Calculated properties

SnGe4C (010) [Cm, monoclinic], t_film = 5.7 Å
functional: r2SCAN
surface energy: 0.94 J/m2

Ta3In [Pm-3n], neutral Ta vacancy, 32-atom cell, Ta-rich
functional: HSE06
remark: doubtful: it includes the strain energy of another functional's geometry
energy of formation: 1.87 eV

Rh2LaP2 [I4/mmm, tetragonal]
functional: BEEF-vdW
remark: doubtful: it includes the strain energy of another functional's geometry
enthalpy of formation: -1.11 eV atom⁻¹

Sn2AuLa5 (100) [Pbam, orthorhombic], t_film = 12.1 Å
functional: BEEF-vdW
theoretical band gap: 0.00 eV

Sn2ScLa9 [P4/mmm, tetragonal], gallium dopant on a tin site, 1 out of 4
functional: PBEsol
energy of substitution: 0.96 eV

RuCr4 (100) [I4/m, tetragonal], t_film = 12.8 Å
functional: HSE06
density of states N(E) averaged over approximately EF ± 0.2 eV: 0.656 states/eV per atom

Al2GaB2As5 (11-20) [R3m, rhombohedral], t_film = 3.8 Å
functional: r2SCAN+D4
surface energy: 0.59 J/m2

In2AuBaSi (100) [I4mm, tetragonal], t_film = 4.6 Å
functional: PET-MAD-S 1.6 (machine-learned potential)
surface energy: 0.74 J/m2

Ru4CaBa3O12 [Amm2, orthorhombic]
functional: HSE06
maximum local spin moment: 1.408 μ_B

InYO3 [P63cm, hexagonal], strontium dopant on an yttrium site (site 2 of 2), 1 out of 6
functional: PBEsol
M_tot per cell: 1 μ_B
maximum local spin moment: 0.085 μ_B

Pd6YSb4 [P-6m2, hexagonal], phosphorus dopant on an antimony site (6-fold site), 1 out of 12
functional: PBEsol
density of states N(E) averaged over approximately EF ± 0.4 eV: 0.442 states/eV per atom

BaBiO3 [P-1]
functional: r2SCAN
a-axis lattice constant: 6.150 angstrom
lattice constant b: 6.151 angstrom
length of lattice vector c: 6.176 angstrom
mass density: 7.880 g/cc
avg. NN distance rNN: 2.262 angstrom
average distance d_avg from Bi to the 6 nearest atoms: 2.217 angstrom
expt.: BaBiO3 (orthorhombic): density 7.88 g/cm³

L12 Pt3Mn
functional: r2SCAN+rVV10
remark: doubtful
spin polarization P close to the Fermi level: 11.57 %

GaV3N [Cmcm, orthorhombic]
functional: HISS
density of states N(E) averaged over approximately EF ± 0.4 eV: 0.431 states/eV per atom

Ni3Mn2Si [P63/mmc, hexagonal], germanium dopant on a silicon site, 1 out of 6
functional: MACE-MPA-0 (machine-learned potential)
energy of substitution: 0.93 eV

Al3W [C2/m, monoclinic]
functional: r2SCAN
density of states N(E) averaged over approximately EF ± 0.4 eV: 0.154 states/eV per atom

Ga2AlIn3P6 [Cm, monoclinic]
functional: PET-MAD-S 1.6 (machine-learned potential)
bulk modulus B0: 71 GPa

Au4Ta [I4/m, tetragonal]
functional: HSE06
mean atomic volume: 17.3 Å^3/atom

AlMn (110) [Pm-3m, cubic], t_film = 14.4 Å
functional: HSE06
magnetic moment: 1.86 μ_B/atom

AlIn2Sc3N6 [Amm2, orthorhombic], lead dopant on an indium site (site 2 of 2), 25% Pb doping
functional: OFR2
remark: doubtful
M_tot per cell: 0.333 μ_B
maximum local spin moment: 0.075 μ_B

Ru3MnV2 (101) [P4/mmm, tetragonal], t_film = 11.3 Å
functional: PBEsol
remark: not the ground state
magnetic moment: 0.67 μ_B/atom

AgAu2 [I4/mmm, tetragonal]
functional: mBEEF
density of states N(E) averaged over approximately EF ± 0.4 eV: 0.267 states/eV per atom

Ru2Ir2Co [R3m]
functional: r2SCAN
remark: doubtful
enthalpy of formation: 0.06 eV atom⁻¹

Tl2Pd [I4/mcm, tetragonal], cadmium dopant on a palladium site, 1 out of 8
functional: BEEF-vdW
density of states N(E) averaged over approximately EF ± 0.4 eV: 0.441 states/eV per atom